DFT results

[PET-MAD-S 1.6 (machine-learned potential)] sphalerite-type CdTe, uniaxially strained by -4.5% along [111], zero transverse strain: E(ε) − E(0) = 13.94 meV atom⁻¹, uniaxial stress (tension positive) = -2.906 GPa